First-principles data

- SiO2(101) surface (α-cristobalite) bearing 4.9 OH/nm² as single silanols, reaction O-H* + SiMe3Cl + pyridine → O-SiMe3* + pyridine·HCl (first ligand exchange), in-plane supercell area 1.63 nm²: r²SCAN+rVV10 d(Si-O) of the new bond, product 1.66 Å